Compound, System, Theory, Remark, Energy difference with respect to the film in the monoclinic phase [meV per formula unit]
antipolar orthorhombic (Pbca) Hf0.5Zr0.5O2 with Si on 6.25% of the cation sites, "clamped to the polar phase's (001) plane at +2% biaxial strain, in its own lowest orientation, one quasi-random Hf15Zr15Si2O64 cell", PBEsol, not checked against measurements, 109.9